crystal & symmetry & method & maximum local magnetic moment [μ_B] & net magnetization [T] & modulus of the electron spin polarization P(E$_F$) [%] & energy gain of the FM state over the most stable alternative spin configuration [meV per magnetic atom] \\
\hline
Ni3Pd4 & C2/m & r2SCAN & 1.06 & 0.49 & 73 & 41 \\